DFT results

1. amorphous Ga2O3, Ga atom (bonded to 5 O; to 4 O without the defect; 3.93 Å from the defect) at an O vacancy holding one H (charge -1; as H on metal; the missing O was bonded to 3 Ga; nearest metals Ga at 1.6 Å, Ga at 1.6 Å, Ga at 2.1 Å, Ga at 3.3 Å and Ga at 3.4 Å): r2SCAN meta-GGA (remark: such values missed their lab check; a learned potential made the glass; metals trap two of the electrons, and in HSE06 such forms are almost never as stable as charge +1) quadrupole coupling C_Q of ⁷¹Ga -13.8 MHz, field-gradient asymmetry η 0.83
2. amorphous InGaZnO₄ quenched at 270 K/ps, Ga atom (bonded to 4 O; to 5 O without the defect; 3.66 Å from the defect) at an O vacancy (charge +2; the missing O was bonded to 1 In and 2 Zn; nearest metals Zn at 1.9 Å, Zn at 2.3 Å, In at 2.4 Å, Zn at 3.3 Å and In at 3.3 Å): LAK on r2SCAN geometries (remark: such values missed their lab check; a learned potential made the glass) quadrupole coupling C_Q of ⁷¹Ga 28.2 MHz
3. amorphous In-Ga oxide (In:Ga = 1:5), Ga atom (bonded to 5 O; to 4 O without the defect; 3.57 Å from the defect) at interstitial H (charge -1; as a hydroxyl; nearest metals Ga at 2.4 Å, Ga at 2.7 Å, In at 2.7 Å, Ga at 2.9 Å and Ga at 3.6 Å): r2SCAN meta-GGA (remark: such values missed their lab check; a learned potential made the glass; metals trap two of the electrons, and in HSE06 such forms are almost never as stable as charge +1; includes a lasting rearrangement of the glass) quadrupole coupling C_Q of ⁷¹Ga 10.9 MHz, field-gradient asymmetry η 0.72
4. amorphous In-Ga oxide (In:Ga = 1:1), Ga atom (bonded to 4 O; 2.83 Å from the defect) at an O vacancy holding one H (charge +1; as H on metal; the missing O was bonded to 1 In and 2 Ga; nearest metals Ga at 1.8 Å, Ga at 2.2 Å, In at 2.5 Å, Ga at 2.8 Å and In at 3.6 Å): HSE06 on r2SCAN geometries (remark: such values missed their lab check; a learned potential made the glass) quadrupole coupling C_Q of ⁷¹Ga 31.1 MHz
5. amorphous In-Ga-Zn oxide (In:Ga:Zn = 2:1:1), Ga atom (bonded to 4 O at 1.80 to 1.89 Å), defect-free, quenched sample 4: r2SCAN with semicore states (remark: such values missed their lab check; a learned potential made the glass) quadrupole coupling C_Q of ⁷¹Ga -20.9 MHz
6. a-In-Ga-O (cation ratio In:Ga = 1:2), Ga atom (bonded to 4 O; 2.77 Å from the defect) at interstitial H (charge -1; as H on metal; nearest metals Ga at 1.5 Å, Ga at 2.1 Å, In at 2.8 Å, Ga at 2.8 Å and In at 2.9 Å): r2SCAN meta-GGA (remark: such values missed their lab check; a learned potential made the glass; usually not the lowest form at this charge) quadrupole coupling C_Q of ⁷¹Ga -20.6 MHz, field-gradient asymmetry η 0.72
7. amorphous In-Ga-Zn oxide (In:Ga:Zn = 2:1:2), Ga atom (bonded to 4 O; 3.69 Å from the defect) at an O vacancy (charge +2; the missing O was bonded to 2 In, 1 Ga and 1 Zn; nearest metals Zn at 2.0 Å, Ga at 2.4 Å, In at 2.4 Å, In at 2.4 Å and Zn at 3.2 Å): HSE06 on r2SCAN geometries (remark: such values missed their lab check; a learned potential made the glass; includes a lasting rearrangement of the glass) quadrupole coupling C_Q of ⁷¹Ga 10.7 MHz
8. amorphous 1:1:4 indium-gallium-zinc oxide, Ga atom (bonded to 4 O at 1.82 to 1.90 Å), sample 4, generated by quenching, no defect introduced: r2SCAN with semicore states (remark: such values missed their lab check; a learned potential made the glass) quadrupole coupling C_Q of ⁷¹Ga -20.6 MHz
9. amorphous In-Ga-Zn oxide (In:Ga:Zn = 1:3:2), Ga atom (bonded to 5 O; 3.29 Å from the defect) at an O vacancy holding two H (charge 0; as two H on metals; the missing O was bonded to 1 In, 1 Ga and 2 Zn; nearest metals Zn at 1.7 Å, Ga at 1.9 Å, Zn at 2.3 Å, In at 2.4 Å and Zn at 3.5 Å): r2SCAN meta-GGA (remark: such values missed their lab check; a learned potential made the glass) quadrupole coupling C_Q of ⁷¹Ga 8.9 MHz, field-gradient asymmetry η 0.57
10. amorphous In-Ga-Zn oxide (In:Ga:Zn = 1:1:2), Ga atom (bonded to 4 O; 2.92 Å from the defect) at interstitial H (charge +1; as a hydroxyl; nearest metals Zn at 2.5 Å, Zn at 2.6 Å, In at 2.7 Å, In at 2.8 Å and Ga at 2.9 Å): LAK on r2SCAN geometries (remark: such values missed their lab check; a learned potential made the glass; includes a lasting rearrangement of the glass) quadrupole coupling C_Q of ⁷¹Ga 18.7 MHz
11. a-Ga-Zn-O (cation ratio Ga:Zn = 1:2), Ga atom (bonded to 4 O; 2.86 Å from the defect) at an O vacancy (charge +2; the missing O was bonded to 1 Ga and 2 Zn; nearest metals Zn at 2.5 Å, Zn at 2.5 Å, Ga at 2.9 Å, Ga at 3.1 Å and Ga at 3.4 Å): HSE06 on r2SCAN geometries (remark: such values missed their lab check; a learned potential made the glass; includes a lasting rearrangement of the glass) quadrupole coupling C_Q of ⁷¹Ga -35.0 MHz
12. a-Ga-Zn-O (cation ratio Ga:Zn = 5:1), Ga atom (bonded to 5 O; 3.43 Å from the defect) at an O vacancy holding one H (charge +1; as H on metal; the missing O was bonded to 3 Ga; nearest metals Ga at 1.8 Å, Ga at 2.0 Å, Ga at 2.0 Å, Zn at 3.2 Å and Ga at 3.4 Å): HSE06 on r2SCAN geometries (remark: such values missed their lab check; a learned potential made the glass; includes a lasting rearrangement of the glass; the sign means little, as η is near 1) quadrupole coupling C_Q of ⁷¹Ga -21.5 MHz
13. a-Ga-Zn-O (cation ratio Ga:Zn = 2:1), Ga atom (bonded to 4 O at 1.81 to 1.90 Å) (the higher in coupling of 2 such), sample 1, generated by quenching, no defect introduced: r2SCAN with semicore states (remark: such values missed their lab check; a learned potential made the glass) quadrupole coupling C_Q of ⁷¹Ga 19.0 MHz
14. amorphous 5:1:3 indium-gallium-zinc oxide, Ga atom (bonded to 4 O at 1.83 to 1.87 Å), sample 1, generated by quenching, no defect introduced: r2SCAN with semicore states (remark: such values missed their lab check; a learned potential made the glass) quadrupole coupling C_Q of ⁷¹Ga 18.7 MHz